Simulation summary

Crystal  Symmetry  Functional  Remark  Result
Ti₃C  Immm  r2SCAN  -  lowest optical phonon at the zone centre (negative if imaginary) 180.5 cm⁻¹
Ge2PN3  P21  SCAN+rVV10  doubtful  electron effective mass 0.61 m_e